A freestanding sheet of BiSnSbTe4 was studied in DFT-PBE, where its unit cell dimension a equals 4.402 Å and its z_max − z_min of the atomic positions equals 11.21 Å.
FeAgO2 [R-3m] was studied in DFT-PBEsol, where its D(E) averaged from about 0.4 eV below to about 0.4 eV above E_F equals 0.666 states/eV per atom, its spin polarization P close to the Fermi level equals -81.56 % and its max. atomic spin moment m_s equals 1.004 μB.
The (010) surface of HfTiS4 [Cmmm] (12.6 Å film) was studied in DFT-HSE06, where its calculated lowest direct band-gap energy E_dir equals 0.561 eV.
Within DFT-PBE, Fe_Ni in NiCoSi4 [P4/mmm] (site fraction 1/4) is found to have a unit cell dimension a of 3.801 Å, a cell length c of 5.380 Å, an average distance from the impurity site to the 8 nearest atoms of 2.309 Å and a lattice volume change on a per-atom basis of -0.280 %.
Within WC, the (100) surface plane of In2O3 [C2/m] (17.4 Å thin film) (remark: doubtful: it includes the strain energy of another functional's geometry) is found to have a surface energy σ of 0.88 J/m^2.
Within PBE+D3(BJ), AgCuI2 [P21/m] is found to have a calculated band-gap energy of 1.15 eV.
The (100) surface plane of IrSbS [Pmn2_1] (3.8 Å thin film) was studied in PET-MAD-S 1.6 (machine-learned potential), where its surface energy σ equals 1.04 J/m^2.
Within DFT-PBEsol, a sheet of SnGeS2 [Pmc21] (2 layers) (remark: doubtful) is found to have an E_vac − E_VBM of 5.05 eV.
Within DFT (LDA), Ta2LiNaO6 [Cmmm] is found to have a mean clamped-ion dielectric constant of 5.438.
Zr_Y in NbYO4 [P2/c] (site fraction 1/4) was studied in DFT-r2SCAN, where its total magnetization of the cell equals 1 μB.
Within DFT-PBEsol, K2NiF4-type CdRb2Cl4 is found to have a volume of 30.7 Å3/atom.
Within DFT-HSE06, Sc_Lu in YLuO3 [P3m1] (site fraction 1/6) is found to have a calculated maximum gap around the Fermi energy of 5.872 eV and a calculated highest occupied to lowest unoccupied eigenvalue gap of 5.872 eV.
The (110) surface plane of SnHgTi2 [Pmmm] (4.8 Å thin film) was studied in PET-OMat-S (machine-learned potential), where its surface energy σ equals 0.93 J/m^2.
Sn_Ga in CuPt-ordered GaInSb2 (biaxial ε_∥ = -1.5% in (0001) ({111} in cubic indices), 1/7 substitution) was studied in DFT-PBEsol, where its unit cell dimension a equals 4.400 Å, its cell length c equals 22.40 Å, its average distance from the impurity site to the 4 nearest atoms equals 2.851 Å and its lattice volume change on a per-atom basis equals 1.153 %.
Within DFT-HSE06, a freestanding sheet of In2SbCl [P-6m2] (number of layers: 3) (remark: doubtful) is found to have a workfunction of 3.87 eV.
Within DFT-PBEsol, PtPd2NiSi4 [P4mm] (under -2.4% of biaxial strain in the (001) plane) is found to have a D(E) averaged from about 0.4 eV below to about 0.4 eV above E_F of 0.254 states/eV per atom.